Computed values

Crystal, System, Method, Remark, Thermochemical threshold E_th(0 K) [eV]
gas-phase dissociative electron attachment e⁻ + InCl2(StBu) → InCl(StBu)⁻ + Cl, -, ωB97M-V//ωB97X-D3(BJ), not checked against measurements, 1.02
gas-phase dissociative ionization e⁻ + SiMe2(NiPr2) → SiMe2⁺ + NiPr2 + 2 e⁻, -, PBE0-D3(BJ)//ωB97X-D3(BJ), not checked against measurements, 10.41
the gas-phase dissociative electron attachment e⁻ + ZnMe(iBu) → Zn(iBu) + CH3⁻, -, ωB97M-V//ωB97X-D3(BJ), not checked against measurements, 3.08
gas-phase ion-pair formation e⁻ + Ge(iPr)Cl3 → Ge(iPr)Cl2⁺ + Cl⁻ + e⁻, -, ωB97M-V//ωB97X-D3(BJ), not checked against measurements, 7.86
gas-phase dissociative ionization e⁻ + GaBr3(py) → GaBr3 + pyridine⁺ + 2 e⁻, py: pyridine, PBE0-D3(BJ)//ωB97X-D3(BJ), not checked against measurements, 10.35
dissociative electron attachment to gas-phase PO2(OH) yielding PO(OH)⁻ + O, -, PBE0-D3(BJ)//ωB97X-D3(BJ), not checked against measurements, 4.48
the gas-phase dissociative ionization e⁻ + Ta(NEt)H3 → Ta(NEt)H2 + H⁺ + 2 e⁻, -, r2SCAN-D4//ωB97X-D3(BJ), not checked against measurements, 16.94
gas-phase dissociative ionization e⁻ + pyrrolidine → NC4H8 + H⁺ + 2 e⁻, -, CCSD(T)//ωB97X-D3(BJ), -, 17.47
gas-phase ion-pair formation e⁻ + Ir(MeCp)(CO) → Ir(CO)⁺ + MeCp⁻ + e⁻, -, r2SCAN-D4//ωB97X-D3(BJ), not checked against measurements; a ground state's spin is unsure, 10.44
reaction AlH3(NH3)(g) + e⁻ → AlH3⁻(g) + NH3(g), -, B2GP-PLYP-D3(BJ)//ωB97X-D3(BJ), not checked against measurements, 0.84
the gas-phase dissociative electron attachment e⁻ + W(CO)5(NH3) → W(CO)5⁻ + NH3, -, B2GP-PLYP-D3(BJ)//ωB97X-D3(BJ), not checked against measurements, -0.65
gas-phase dissociative electron attachment e⁻ + GeMeCl3 → GeMeCl2⁻ + Cl, -, B2GP-PLYP-D3(BJ)//ωB97X-D3(BJ), not checked against measurements, 1.17
gas-phase dissociative ionization e⁻ + TaEtCl2 → TaCl2 + C2H5⁺ + 2 e⁻, -, CCSD(T)//ωB97X-D3(BJ), not checked against measurements; a ground state's spin is unsure, 10.91
dissociation of an isolated CFClBrI molecule into CClBrI and F⁻ upon capture of a free electron, -, ωB97M-V//ωB97X-D3(BJ), not checked against measurements, 1.10
gas-phase dissociative ionization e⁻ + AlMe2(SiH3) → AlMe2⁺ + SiH3 + 2 e⁻, -, B2GP-PLYP-D3(BJ)//ωB97X-D3(BJ), not checked against measurements, 9.07
the gas-phase dissociative ionization e⁻ + Rh(OAc) → Rh⁺ + OAc + 2 e⁻, -, CCSD(T)//ωB97X-D3(BJ), not checked against measurements; an atom's spin-orbit lowering may be too small, 11.10
gas-phase dissociative electron attachment e⁻ + GaMeCl → GaCl + CH3⁻, -, CCSD(T)//ωB97X-D3(BJ), not checked against measurements, 0.75
gas-phase dissociative electron attachment e⁻ + Ti(NMe2) → Ti⁻ + NMe2, -, CCSD(T)//ωB97X-D3(BJ), not checked against measurements; a ground state's spin is unsure, 2.92
"dissociative attachment (e + PdH → Pd⁻ + H, gas phase)", -, B2GP-PLYP-D3(BJ)//ωB97X-D3(BJ), not checked against measurements, 1.69
gas-phase dissociative electron attachment e⁻ + SeMe(SH) → SeMe⁻ + SH, -, B2GP-PLYP-D3(BJ)//ωB97X-D3(BJ), not checked against measurements, 0.68
the gas-phase ion-pair formation e⁻ + ReO2H → ReO2⁺ + H⁻ + e⁻, -, B2GP-PLYP-D3(BJ)//ωB97X-D3(BJ), not checked against measurements; a ground state's spin is unsure, 11.71
gas-phase dissociative electron attachment e⁻ + InH2(NHMe) → InH(NHMe) + H⁻, -, r2SCAN-D4//ωB97X-D3(BJ), not checked against measurements, 2.26
gas-phase dissociative electron attachment e⁻ + GeHMeCl → GeHCl + CH3⁻, -, B2GP-PLYP-D3(BJ)//ωB97X-D3(BJ), not checked against measurements, 1.81
gas-phase dissociative ionization e⁻ + Hdmae → (CH3)2NCH2CH2⁺ (rearranged) + OH + 2 e⁻, parent molecule: 2-dimethylaminoethanol, PBE0-D3(BJ)//ωB97X-D3(BJ), -, 8.67